NiAs2O6 in P-31m | HSE | theoretical least direct gap 5.02 eV
K2Li2GeO4 in P-1 | r²SCAN | volume 14 Å³ per atom
C3H7MgNO7 in P2_12_12_1 | r2SCAN + SOC | valence spin splitting 0.00 meV | conduction spin splitting 1 meV
SrSiN2 in Cmce | r²SCAN | formation energy -1.4 eV per atom
cubic ZnSe | GW (G0W0 from r2SCAN) | theoretical band gap 2.8 eV [experiment: band gap 2.82 eV]
C3H3Cu3I3N3 in Pnma | r2SCAN+rVV10 shifted to the HSE06 gap | refractive index at 589 nm (along a) 2.59 | refractive index at 589 nm (along b) 2.50 | refractive index at 589 nm (along c) 2.63
Cu6AlSi in Pmm2 | r²SCAN | reflectance (450 nm) 49 % | reflectance (550 nm) 40 % | reflectance (633 nm) 75 % | reflectance (650 nm) 78 %
L12 Pd3Pt in Pm-3m | r²SCAN (remark: metallic, and in good metals electrons carry most of the heat) | electronic thermal conductivity by Wiedemann Franz at 300 K 68 W/(m K) | bulk over shear modulus 3.32 | longitudinal sound speed 4.47 km/s | transverse sound speed 2.07 km/s | mean sound speed 2.34 km/s | Debye temperature 282 K | minimum lattice thermal conductivity 0.79 W/(m K)
CaNiRhP2 in I4/mmm | r²SCAN | volume 15 Å³ per atom
KTlZnCl6 in P312 | r2SCAN+rVV10 shifted to the HSE06 gap | onset of direct absorption at 1 per μm 3.78 eV | theoretical onset above band gap 0.14 eV | onset of direct absorption at 10 per μm 4.14 eV | direct absorption at 589 nm 0.00 per μm | efficiency of an ideal solar cell 0.5 μm thick by direct absorption 0.4 %
ScIr4B in P6/mmm | r²SCAN | absorption of a small sphere in water (400 to 700 nm) 12 μm²/μm³ | absorption of a small sphere in water (700 to 1350 nm) 3.1 μm²/μm³
YRhAs in P-62m | r²SCAN | unscreened plasma energy of free electrons 2.85 eV | least unscreened plasma energy over polarisations 2.28 eV | lowest plasmon 17.59 eV | sunlight absorbed by an opaque piece 54 % | daylight through a 10 nm film 31 % | width of hyperbolic range 0.00 eV
ScZrPt2Sn2 in R3m | r²SCAN | shear modulus 52.0 GPa | Young's modulus 138 GPa | Poisson ratio 0.32 | density 9.76 g/cm³ | hydrostatic bulk modulus 131 GPa | universal anisotropy index 0.01
Pt9Si2Sb in P4/mmm | r²SCAN | electrons per atom (filled shells, Pt 5d) 9.0 | band centre from the Fermi level (filled shells, Pt 5d) -3.99 eV | electrons per atom (filled shells, Si 3p) 2.6 | band centre from the Fermi level (filled shells, Si 3p) -6.08 eV | electrons per atom (filled shells, Sb 5s) 1.7 | band centre from the Fermi level (filled shells, Sb 5s) -10.75 eV
ZrTl in P4/mmm | r²SCAN | absorption of a small sphere in water (400 to 700 nm) 12 μm²/μm³ | absorption of a small sphere in water (700 to 1350 nm) 6.5 μm²/μm³
BaRuN3 in Cmcm | r²SCAN | interband ε2 (0.5 eV) 17 | interband ε2 (0.75 eV) 6.0 | interband ε2 (1 eV) 9.2 | interband ε2 (1.25 eV) 20 | interband ε2 (1.5 eV) 25 | interband ε2 (2 eV) 13
ErScS3 in Pnma | r2SCAN shifted to the HSE06 gap | refractive index at 589 nm (along a) 2.84 | refractive index at 589 nm (along b) 2.75 | refractive index at 589 nm (along c) 2.76
DyRu4B4 in I4_1/acd | r²SCAN | states at the Fermi level per eV per atom of its element (Dy 5d) 0.54 | states at the Fermi level per eV per atom of its element (Ru 4d) 1.26 | states at the Fermi level per eV per atom of its element (B 2p) 0.22
Ba2Se3 in C2/m | r2SCAN+rVV10 | elastic constant (C44) 14.1 GPa | elastic constant (C55) 10.8 GPa | elastic constant (C66) 8.4 GPa | elastic constant (C15) -2.0 GPa | elastic constant (C25) -4.8 GPa | elastic constant (C35) -3.5 GPa
Sc2PtAg in P4/mmm | r²SCAN | mean Bader charge (Sc) 1.62 e | mean Bader charge (Pt) -1.98 e | mean Bader charge (Ag) -1.26 e
Mg2AuGa2 in C2/m | r²SCAN | absorption of a small sphere in water (400 to 700 nm) 12 μm²/μm³ | absorption of a small sphere in water (700 to 1350 nm) 3.8 μm²/μm³
K2Pu2ZrSe6 in C2/m | r2SCAN+rVV10 | other spins edge below the valence band top 1.28 eV | other spins edge above the conduction band bottom 0.47 eV
Ca2LaNi3Pt6 in R-3m | r²SCAN | states at the Fermi level 0.57 per eV per atom
ErSb in Pm-3m | r2SCAN+rVV10 | electrons per atom (filled shells, Er 5d) 2.0 | electrons per atom (filled shells, Sb 5s) 1.6 | band centre from the Fermi level (filled shells, Sb 5s) -9.47 eV | electrons per atom (filled shells, Sb 5p) 3.7 | band centre from the Fermi level (filled shells, Sb 5p) -2.74 eV
Tl4Nb2O7 in P-3m1 | r2SCAN+rVV10 | mean Bader charge (Tl) 0.74 e | mean Bader charge (Nb) 2.66 e | mean Bader charge (O) -1.18 e
Mn2FeIrP2 in Pmc2_1 | r²SCAN | field gradient Vzz (Fe) 2.32 ×10²¹ V/m² | field gradient's asymmetry (Fe) 0.85
K3La3HfS8 in R-3m | r2SCAN+rVV10 shifted to the HSE06 gap | onset of direct absorption at 1 per μm 3.25 eV | theoretical onset above band gap 0.23 eV | onset of direct absorption at 10 per μm 3.66 eV | direct absorption at 589 nm 0.00 per μm | efficiency of an ideal solar cell 0.5 μm thick by direct absorption 2.7 %
C10H12CoN6O6 in C2/c | r2SCAN+rVV10 | formation energy -0.5 eV per atom
Y4Sn2Sb in I-42d | r²SCAN | magnetisation 0.059 T | spin polarisation at Fermi level 92 %
RaLuFe4O7 in P1 | r2SCAN+U | electron mass (at 4° from b) 21 m_e | electron mass (at 5° from a) 38 m_e
K3Na3VCl8 in R-3m | r2SCAN+U+rVV10 | mean spins with what they induce (V) 3 μB
CaPdIrO6 in P-31c | r2SCAN shifted to the HSE06 gap | theoretical onset above band gap 0.10 eV | onset of direct absorption at 10 per μm 2.16 eV | direct absorption at 589 nm 8.9 per μm | efficiency of an ideal solar cell 0.5 μm thick by direct absorption 21.1 %